First-principles data

Compound & System & Method & Remark & Result \\
\hline
a-Si2N2O carrying 1.7 NH2, 3.4 OH and 3.4 NH groups per square nanometre & C atom (bonded to O and 2 C, and to N of the surface) of intact adsorbed hexafluoroacetylacetone (enol), surface coverage 0.85 nm⁻² & r²SCAN ΔSCF on r²SCAN+rVV10 geometries & not checked against measurements; one small patch, and a learned potential made the glass; the surface is metastable, as it has a lower form; at best metastable, as a reacted form is lower & C 1s binding energy shift relative to C bonded to O and 2 C in gas-phase Hhfac (heavy-atom neighbors at 1.31, 1.36 and 1.52 Å) -0.77 eV; initial-state part of the C 1s shift (relative to C bonded to O and 2 C in gaseous Hhfac, 1.31, 1.36 and 1.52 Å from its heavy neighbours) 0.03 eV; final-state (screening) part of the C 1s shift (relative to C bonded to O and 2 C in gaseous Hhfac, 1.31, 1.36 and 1.52 Å from its heavy neighbours) -0.80 eV \\
β-Si3N4(0001) with 6.0 NH2 and 6.0 NH per nm² & C atom (in a molecule with no bond to the surface; bonded to H and 2 C; one of 4 alike) of intact adsorbed benzotriazole, coverage 0.67 per nm² & HSE06 ΔSCF on r²SCAN+rVV10 geometries & not checked against measurements & core-level C 1s binding-energy shift (relative to C bonded to H and 2 C in gaseous benzotriazole, a mean over 4 such atoms) -1.49 eV \\